GGA-PBE run on C, sheet, +1% biaxial strain in its plane (remark: doubtful: it includes the strain energy of another functional's geometry) finished: elastic strain energy = 0.940 meV per atom
GGA-PBEsol run on CdHgS2 (P3m1), +2.4% isotropic strain within the (10-10) plane finished: elastic strain energy = 6.751 meV per atom, avg. in-plane stress (+ = tension) = 1.885 GPa
SevenNet-l3i5 (machine-learned potential) run on WMoO6 (Pmm2), [010], [100] shear strain component = +2.25% finished: elastic strain energy = 1.354 meV per atom, shear stress = 1.326 GPa
SevenNet-l3i5 (machine-learned potential) run on SrZn2Sb2 (P-3m1), -1.5% [11-20] uniaxial strain finished: elastic strain energy = 0.917 meV per atom, longitudinal stress in uniaxial tension (+) or compression (−) = -0.701 GPa
r²SCAN run on SnGeSi6 (Amm2), uniaxially strained by +1.6% along [010], zero transverse strain finished: elastic strain energy = 2.894 meV per atom, longitudinal stress in uniaxial tension (+) or compression (−) = 2.639 GPa
PET-OMAD-S (machine-learned potential) run on Ta3W2C5 (I4/mmm), +1.6% isotropic strain within the (001) plane finished: elastic strain energy = 11.55 meV per atom, avg. in-plane stress (+ = tension) = 10.48 GPa
GGA-PBE run on bismuth indate (Pnma), +3% isotropic strain within the (001) plane finished: elastic strain energy = 14.65 meV per atom, avg. in-plane stress (+ = tension) = 5.445 GPa
MACE-MPA-0 (machine-learned potential) run on Zr3CN2 (P-3m1), +0.75% [1-100] uniaxial strain finished: elastic strain energy = 0.850 meV per atom, longitudinal stress in uniaxial tension (+) or compression (−) = 2.903 GPa